gas-phase dissociative ionization e⁻ + Te(iPr)2 → Te(iPr)⁺ + iPr + 2 e⁻; ωB97M-V//ωB97X-D3(BJ) (remark: not checked against measurements); thermochemical threshold energy at 0 K 10.13 eV
Cu adatom on Al/Cu-terminated D513 Cu2Al3(11-20), ideal, unreconstructed surface; r2SCAN meta-GGA (remark: not checked against measurements; this ideal face wouldn't be stable in equilibrium; the path runs obliquely to this direction); Vineyard attempt frequency (along [001]) 4.1 THz; magnitude of the saddle's imaginary frequency (along [001]) 1.8 THz